Sc1 Sn2 Sr2 in #63 by DFT-r2SCAN -> density 4.62 g/cm3, formation energy with respect to competing phases 34 meV/atom, E_coh 3.56 eV per atom, electronic density of states at the Fermi level N(EF) 0.33 per eV per atom
Ba2 Bi1 O6 Sc1 in #225 by r²SCAN+rVV10 -> density 7.11 g/cm3, formation energy with respect to competing phases -115 meV/atom, E_coh 5.59 eV per atom
rock-salt lanthanum monoarsenide by DFT-PBE -> density 5.98 g/cm3, formation energy with respect to competing phases -318 meV/atom, E_coh 5.17 eV per atom, electronic density of states at the Fermi level N(EF) 0.06 per eV per atom [experiment: cohesive energy = 1039 kJ/mol (heats of formation)]
Cs1 In1 O6 Zr2 in #2 by DFT-r2SCAN -> density 5.02 g/cm3, formation energy with respect to competing phases 25 meV/atom, E_coh 6.07 eV per atom
Pb1 Rh3 Sc2 in #123 by r²SCAN+rVV10 -> density 9.86 g/cm3, formation energy with respect to competing phases 89 meV/atom, E_coh 5.54 eV per atom, electronic density of states at the Fermi level N(EF) 0.48 per eV per atom
Ca1 Sn1 Sr1 in #62 by DFT-r2SCAN -> density 3.90 g/cm3, formation energy with respect to competing phases -36 meV/atom, E_coh 3.19 eV per atom
antiperovskite Ni₃ZnN by DFT-r2SCAN -> density 8.21 g/cm3, formation energy with respect to competing phases -8 meV/atom, E_coh 4.22 eV per atom, electronic density of states at the Fermi level N(EF) 0.48 per eV per atom
Al8 Cu4 Sm1 in #139 by DFT-r2SCAN -> density 5.25 g/cm3, formation energy with respect to competing phases -8 meV/atom, electronic density of states at the Fermi level N(EF) 0.24 per eV per atom
Be1 F4 Pd1 in #15 by DFT-r2SCAN -> density 4.09 g/cm3, formation energy with respect to competing phases 72 meV/atom, E_coh 4.29 eV per atom
Ac1 Cu1 S2 in #14 by DFT-r2SCAN -> density 6.20 g/cm3, formation energy with respect to competing phases -16 meV/atom, E_coh 5.02 eV per atom
Rh3TlB2 in R3m by r²SCAN+rVV10 -> density 11.16 g/cm3, formation energy with respect to competing phases 25 meV/atom, E_coh 5.70 eV per atom, electronic density of states at the Fermi level N(EF) 0.50 per eV per atom
Au3 Te4 V1 in #215 by r²SCAN+rVV10 -> density 8.12 g/cm3, formation energy with respect to competing phases 101 meV/atom, E_coh 3.44 eV per atom
La2 Ru1 Tl1 in #59, NM calculation by r²SCAN+rVV10 -> density 8.67 g/cm3, E_coh 4.79 eV per atom, electronic density of states at the Fermi level N(EF) 0.676 per eV per atom
Ba3 Si4 in #71 by DFT-PBE -> density 4.36 g/cm3, formation energy with respect to competing phases 5 meV/atom, E_coh 3.84 eV per atom, electronic density of states at the Fermi level N(EF) 0.65 per eV per atom
Cu1 Ga1 Se4 Sn1 in #82 by r²SCAN+rVV10 -> density 5.49 g/cm3, formation energy with respect to competing phases 12 meV/atom, E_coh 3.56 eV per atom [experiment: Cu1 Ga1 Se4 Sn1 (tetragonal): density = 5.49 g/cm³ (experimental)]
Ag1 F4 Ni1 in #65 by DFT-r2SCAN -> density 5.27 g/cm3, formation energy with respect to competing phases 42 meV/atom, E_coh 3.59 eV per atom, electronic density of states at the Fermi level N(EF) 0.29 per eV per atom
As2 Pd1 Rb2 in #63 by r²SCAN+rVV10 -> density 4.73 g/cm3, formation energy with respect to competing phases -82 meV/atom, E_coh 3.06 eV per atom
Al5 Sn1 Zr2 in #123 by DFT-r2SCAN -> density 4.94 g/cm3, formation energy with respect to competing phases 55 meV/atom, E_coh 4.51 eV per atom, electronic density of states at the Fermi level N(EF) 0.21 per eV per atom
LuCr2Si2 in I4/mmm by DFT-r2SCAN -> density 6.85 g/cm3, formation energy with respect to competing phases -67 meV/atom, E_coh 4.65 eV per atom, electronic density of states at the Fermi level N(EF) 0.43 per eV per atom
Re53 Zr1 in #187 by DFT-PBEsol -> density 20.88 g/cm3, electronic density of states at the Fermi level N(EF) 0.81 per eV per atom
LiNbO3-type magnesium titanium trioxide in #161 by DFT-r2SCAN -> density 3.92 g/cm3, formation energy with respect to competing phases 21 meV/atom, E_coh 6.20 eV per atom [experiment: MgTiO3 (geikielite, rhombohedral, R-3): density = 3.896 g/cm³ (X-ray)]
B4 Co4 La1 in #86 by DFT-r2SCAN -> density 7.23 g/cm3, formation energy with respect to competing phases 15 meV/atom, E_coh 5.65 eV per atom, electronic density of states at the Fermi level N(EF) 0.22 per eV per atom
CsCdSbSe3 in P21/c by r²SCAN+rVV10 -> density 5.10 g/cm3, formation energy with respect to competing phases -4 meV/atom, E_coh 2.98 eV per atom
lithium zinc thiophosphate in #82 by DFT-r2SCAN -> density 2.57 g/cm3, formation energy with respect to competing phases -11 meV/atom, E_coh 3.40 eV per atom
Ba1 Fe2 K1 O6 in #166 by DFT-r2SCAN -> density 5.10 g/cm3, formation energy with respect to competing phases 15 meV/atom, E_coh 4.80 eV per atom
Au2 Ba1 in #191 by DFT-PBE -> density 10.11 g/cm3, formation energy with respect to competing phases -129 meV/atom, E_coh 3.42 eV per atom, electronic density of states at the Fermi level N(EF) 0.30 per eV per atom
Li2BeO2 in I-42d by DFT-r2SCAN -> density 2.36 g/cm3, formation energy with respect to competing phases -9 meV/atom, E_coh 4.92 eV per atom
iron diantimonide in #58 by DFT-r2SCAN -> density 7.84 g/cm3, formation energy with respect to competing phases 72 meV/atom, E_coh 3.18 eV per atom, electronic density of states at the Fermi level N(EF) 0.20 per eV per atom [experiment: density = 8.154 g/cm³ (loellingite, 298 K)]
Be1 Si1 Zr1 in #194 by r²SCAN+rVV10 -> density 4.91 g/cm3, formation energy with respect to competing phases -104 meV/atom, E_coh 5.69 eV per atom, electronic density of states at the Fermi level N(EF) 0.14 per eV per atom [experiment: density = 4.95 g/cm³ (filled NiAs type, X-ray diffraction)]
Au2 Th1 in #191 by DFT-r2SCAN -> density 15.24 g/cm3, formation energy with respect to competing phases -62 meV/atom, E_coh 5.04 eV per atom, electronic density of states at the Fermi level N(EF) 0.53 per eV per atom
Th2Zn4Sb3N2 in I4/mmm by DFT-r2SCAN -> density 7.90 g/cm3, E_coh 3.97 eV per atom, electronic density of states at the Fermi level N(EF) 0.198 per eV per atom
Ge1 Pt3 U1 in #99 by DFT-r2SCAN -> density 15.72 g/cm3, formation energy with respect to competing phases -24 meV/atom, E_coh 6.08 eV per atom, electronic density of states at the Fermi level N(EF) 0.38 per eV per atom